Calculated properties

| formula | space group | case | functional | result |
|---|---|---|---|---|
| Ag2Cu7 | I4/mmm, #139 | (101) slab, film 10.9 angstroms in thickness | HSE06 | theoretical E_gap 0.00 eV |
| K2CdSbH | P2_1/m, #11 | (100) slab, film 14.1 angstroms in thickness | HSEsol | ionization potential (IP) 2.25 eV |